First-principles data

Sr3Cu2Ga4 (C2/m), (20-1) surface, ending in Sr over Cu and, on the other side, ending in Cu over Ga; DFT-r2SCAN; average surface formation energy: 0.89 J/m2; tensile surface stress averaged over both faces and all in-plane directions: -0.1 N/m
SrPt5 (P6/mmm), (0001) surface, ending in SrPt2 over 3 Pt and, on the other side, ending in 3 Pt over SrPt2; DFT-r2SCAN; average surface formation energy: 1.90 J/m2; tensile surface stress averaged over both faces and all in-plane directions: 1.8 N/m
O12 Ta2 Y5(001) surface (C2/m, #12), top layer 2 O, then Y and, on the other side, top layer Y, then 2 O; DFT-r2SCAN; average surface formation energy: 1.24 J/m2; tensile surface stress averaged over both faces and all in-plane directions: -0.6 N/m
C1 Rh3 Sm1(111) surface (Pm-3m, #221), top layer C, then SmRh3 and, on the other side, top layer SmRh3, then C; DFT-r2SCAN; average surface formation energy: 1.81 J/m2; tensile surface stress averaged over both faces and all in-plane directions: 2.3 N/m
TaFe2 (P63/mmc), (10-11) surface, ending in 2 Fe over Fe and, on the other side, ending in Ta over TaFe; DFT-r2SCAN; average surface formation energy: 3.00 J/m2; tensile surface stress averaged over both faces and all in-plane directions: 1.9 N/m
Mn1 Sn4 Te5(110) surface (I4, #79), top layer Te, then Sn and, on the other side, top layer Sn, then Te; r2SCAN+rVV10; average surface formation energy: 0.38 J/m2; tensile surface stress averaged over both faces and all in-plane directions: -0.1 N/m
Ba3 Ga4 Si2(20-1) surface (C2/m, #12), top layer Ga, then Ga and, on the other side, top layer Ba, then Ga; DFT-r2SCAN; average surface formation energy: 0.83 J/m2; tensile surface stress averaged over both faces and all in-plane directions: 0.5 N/m
L10 FePt (P4/mmm), (100) surface, ending in Fe over Pt and, on the other side, ending in Pt over Fe; DFT-r2SCAN; average surface formation energy: 2.18 J/m2; tensile surface stress averaged over both faces and all in-plane directions: 0.3 N/m
Hf6 In1 N1(10-11) surface (R-3, #148), top layer Hf, then Hf and Hf and, on the other side, top layer In, then Hf; DFT-r2SCAN; average surface formation energy: 1.96 J/m2; tensile surface stress averaged over both faces and all in-plane directions: 1.5 N/m
Co1 Ni7(10-11) surface (P-6m2, #187), top layer 2 Ni, then 2 Ni and CoNi and, on the other side, top layer 2 Ni, then CoNi; DFT-r2SCAN; average surface formation energy: 2.45 J/m2; tensile surface stress averaged over both faces and all in-plane directions: 1.9 N/m
double perovskite barium dysprosium niobate(100) surface, top layer O, then 2 Ba and, on the other side, top layer DyNbO4, then O; DFT-r2SCAN; average surface formation energy: 1.09 J/m2; energy of filled surface states above the top of the valence band: 0.67 eV; unoccupied surface-state position below the conduction band edge: 0.18 eV; tensile surface stress averaged over both faces and all in-plane directions: 1.5 N/m
C8H2Cu2O6(11-20) surface (R-3, #148), top layer Cu, then O; r2SCAN+rVV10; average surface formation energy: 0.30 J/m2; energy of filled surface states above the top of the valence band: 0.23 eV; unoccupied surface-state position below the conduction band edge: 0.40 eV; tensile surface stress averaged over both faces and all in-plane directions: -0.1 N/m